r2SCAN predicts that an O atom (of a hydroxyl; neighbours Ga at 1.89 Å (which has 4 O), Zn at 2.01 Å (5 O); H at 0.971 Å; 0.97 Å from the defect) at interstitial H (charge +1; as a hydroxyl; nearest metals Zn at 2.2 Å, Ga at 2.4 Å, In at 2.7 Å, Ga at 2.8 Å and In at 2.9 Å) in a-InGaZnO₄ (remark: not checked against measurements; a learned potential made the glass; without the cell's charged background, about 0.2 eV higher per unit of positive charge; with the core hole its sign may differ) has an initial-state O 1s core-level shift (CLS) from the mean O binding energy in the defect-free film of 0.68 eV and an initial-state contribution to the O 1s binding energy shift, referenced to the same atom with no defect present of 1.21 eV.